We ran DFT-PBEsol on an Al1 As1 Ca1(11$\bar{2}$0) slab (P3m1, No. 156) (4.0 Å film) and found that its calculated minimum vertical band gap is 0.801 eV.